Calculated properties

crystal; system; theory; remark; std. dev. over atoms of the initial-state Ga 2p BE shift [eV]
a-SiO2 on a-InGaZnO4; mean line of the regular Ga atoms inside the amorphous InGaZnO4 in a stack; PBEsol on HSE06 geometries; one small model of the interface; 0.16
polar-oriented Al0.25Ga0.75N with Si3N4 overlayers; mean line of the regular Ga atoms inside the Al0.25Ga0.75N in a stack; PBEsol on HSE06 geometries; one small model of the interface; 0.07
a-Al2O3 on a-InGaZnO4; mean line of the regular Ga atoms inside the amorphous InGaZnO4 in a stack; PBEsol on HSE06 geometries; one small model of the interface; 0.19
Al2O3/cation-terminated In0.5Ga0.5As(001); mean line of the regular Ga atoms inside the In0.5Ga0.5As in a stack; PBEsol on HSE06 geometries; "one small model of the interface; the alloy is an ordered stand-in"; 0.04